Simulation summary

Calculations on Au [Fm-3m, no. 225] (ε<sub>biax</sub> = +3% in the (111) plane, all other strains zero) with r2SCAN yield a density of states within about 0.2 eV of the Fermi energy of 0.280 states/eV per atom, an average electron speed at the Fermi level of 14.10 10⁵ m/s, a direction-averaged ω<sub>p</sub> of 8.905 eV, a ħω_p,ab of 8.877 eV, an ω<sub>p</sub> ∥ c of 8.961 eV and an orientationally averaged ρλ figure of merit of 8.828 10⁻¹⁶ Ω m². When unstrained Au (Fm-3m) is measured, the plasma energy is 9 eV (Drude, interband term separate), the plasma energy is 8.9 eV (Drude fit with constant interband permittivity) and the plasma energy is 8.6 eV (Drude model).
Calculations on RbNaSe [P4/nmm] with PBEsol (remark: without LO-TO splitting) yield a top zone-centre optical mode of 197 cm-1.
Calculations on Mo1 O6 Ra2 Y1 [Fm-3m, no. 225] ((001)-plane biaxial strain: -1.5%) with r2SCAN yield a lowest zone-center optical phonon frequency (negative if imaginary) of 89.78 cm-1.
Calculations on Cl1 I1 K1 [Cm, no. 8] with r2SCAN yield a formation energy per atom of -1.44 eV atom⁻¹.
Calculations on Pd1 Pt1 [P-6m2, no. 187] with SOGGA yield a formation energy per atom of 0.01 eV atom⁻¹.
With PBEsol, we obtain for Ga1 In2 N3 [P-3m1, no. 164] ((0001)-plane biaxial strain: +1%) a lowest zone-center optical phonon frequency (negative if imaginary) of 94.42 cm-1.
Calculations on Ca2 Se3 Sr1 [P-3m1, no. 164] with PBEsol yield a conduction-band effective mass of 0.37 m₀.
With LDA, we obtain for Cu1 Ni1 P2 Sr2 [Amm2, no. 38] a calculated band gap E<sub>g</sub> of 0.00 eV.
With LDA, we obtain for Ag1 Mo4 [P-1, no. 2] a calculated band gap E<sub>g</sub> of 0.00 eV.
Calculations on Hf1 Si6 Ta1 Zr1 [P2, no. 3] with r2SCAN+D3(BJ) yield a density of states within about 0.2 eV of the Fermi energy of 0.247 states/eV per atom.
Calculations on Ca2 Ga1 Nb1 O6 [I4/m, no. 87] with PBEsol yield a lowest zone-center optical phonon frequency (negative if imaginary) of -129.2 cm-1, an average electronic part of the relative permittivity of 4.847, a n<sub>∞</sub> (orientational average) of 2.201 and a Δn (n<sub>e</sub> − n<sub>o</sub>) of 0.027.
Calculations on O8 Si1 Ti1 Zr2 [Imm2, no. 44] with rigid-ion Morse (force field) (remark: without LO-TO splitting) yield a top zone-centre optical mode of 1022 cm-1.
With HISS, we obtain for Hg1 Pt1 W1 [P4/nmm, no. 129] an atomic volume of 17.2 Å^3/atom.
With MS2, we obtain for C3 Hf2 Mo1 [P3m1, no. 156] a density of states within about 0.2 eV of the Fermi energy of 0.604 states/eV per atom.
With MS-B86bl, we obtain for Pr1 Rh1 Si1 [P4/nmm, no. 129] (remark: 4f moments left out) a density of states within about 0.2 eV of the Fermi energy of 0.632 states/eV per atom, a spin polarisation near the Fermi level of 46.03 % and a maximum spin magnetic moment on a single atom of 0.067 μB.
Calculations on Fr3CsPt2H4 [Amm2] with r2SCAN yield an average bond length from Cs to its 5 closest atoms of 3.199 Å.